Simulation summary

Crystal & System & Functional & Remark & Result \\
\hline
Al on the Co site at the Σ11 (113)[1-10] symmetric tilt grain boundary of fluorite-structured CoSi2 & 2.13 solute atoms per nm² & PBEsol + Landauer transport & the same calculation in r2SCAN missed its lab check on pure metals' clean boundaries; may not be converged & solute-induced increase in specific grain boundary resistance 0.31 fΩ m²; specific resistance 2.19 fΩ m²; average reflection probability R 63.9 %; Landauer G/A 0.2924 ×10¹⁵ S/m² \\
amorphous In-Ga-Zn oxide (In:Ga:Zn = 5:1:6) & In atom (bonded to 4 O and 1 H; to 4 O without the defect; 1.87 Å from the defect) at an O vacancy holding two H (charge +2; as one H on metal and a hydroxyl; the missing O was bonded to 2 In and 1 Ga; nearest metals Ga at 1.7 Å, In at 2.1 Å, Zn at 3.2 Å, In at 3.3 Å and Zn at 3.4 Å) & LAK on r²SCAN geometries & such values missed their lab check, which had only other elements; a learned potential made the glass & quadrupole coupling constant C_Q of ¹¹⁵In -213 MHz \\